[PBE+U] Na2ScFeF7 (Imma): E_f = -3.4 eV per atom
[PBE] orthorhombic LuTaO4 (lutetium tantalate) (Cmmm): E_f = -3.2 eV per atom
[r2SCAN] tetragonal Hf1 Nb1 O6 Sr2 (P4/mmm): E_f = -3.3 eV per atom
[r2SCAN] monoclinic Cr2 N8 Ta5 W1 (C2/m), ferromagnetic (remark: doubtful): E_f = -0.9 eV per atom
[LDA] rhombohedral C1 N6 Ti7 (R-3m) (remark: doubtful: it includes the strain energy of another functional's geometry): E_f = -2.2 eV per atom
[PBEsol] Sc2InAl2N5 (R-3m): E_f = -1.3 eV per atom
[PBE] tetragonal Ge6 Ho3 Mn4 (I4/mmm): E_f = -0.5 eV per atom
[LAK] monoclinic ordered Ge0.375Si0.625 (Pm) (remark: doubtful: it includes the strain energy of another functional's geometry): E_f = 0.0 eV per atom
[PBEsol] orthorhombic FeNbO4 (iron(III) niobate) (F222): E_f = -2.1 eV per atom
[r2SCAN] monoclinic C5 Zr6 (C2/m) (remark: doubtful): E_f = -1.0 eV per atom
[LDA] cinnabar-type mercuric oxide: E_f = -0.7 eV per atom; vs lab value: formation enthalpy -90.5 kJ/mol (yellow, hexagonal)
[MACE-MPA-0 (machine-learned potential)] trigonal Al2 O6 Sr1 Ti1 (P-3m1): E_f = -2.9 eV per atom